DFT results

1. ScZrRh$_2$ [Fm$\bar{3}$m]: r²SCAN N(E) within ~0.2 eV of E$_F$ 0.751 states/eV per atom, mean Fermi velocity ⟨v$_F$⟩ 4.418 10⁵ m/s
2. Y$_4$CNSe$_2$ [P2/m], neutral yttrium self-interstitial (Y$_{\mathrm{i}}$), 32-atom supercell: r²SCAN N(E) within ~0.4 eV of E$_F$ 0.281 states/eV per atom
3. L12 FePd3 [Pm-3m], Zr substituting for Pd, 1 in 24: GGA-PBEsol N(E) within ~0.4 eV of E$_F$ 0.975 states/eV per atom, spin polarisation of the electronic states near the Fermi level -54.34 %, total spin magnetic moment of the cell 31.28 Bohr magnetons, maximum spin magnetic moment on a single atom 3.290 Bohr magnetons
4. Na$_4$LiRuO$_4$ [C2]: r²SCAN (remark: doubtful) m$_e$* 5.26 m_e